Simulation summary

Sn<sub>2</sub>WSe<sub>6</sub> in P-6m2, #187; rev-vdW-DF2; DOS within ~0.2 eV of E<sub>F</sub>: 0.350 states/eV per atom
FeZr<sub>2</sub>Si<sub>3</sub> in P6<sub>3</sub>/mmc, #194; DFT (r2SCAN); volume: 14.5 Å^3/atom
Y<sub>6</sub>As<sub>2</sub>SbBi<sub>3</sub> in C2/m, #12, at 3 GPa; DFT-PBEsol; volume: 26.6 Å^3/atom
Ge<sub>6</sub>SSe<sub>3</sub>Te<sub>2</sub> in P3m1, #156, +1% biaxial strain in the (0001) plane; PET-MAD-S 1.6 (machine-learned potential); strain energy: 1.075 meV atom⁻¹; average in-plane stress (σ<sub>xx</sub> + σ<sub>yy</sub>)/2 (tensile > 0): 0.706 GPa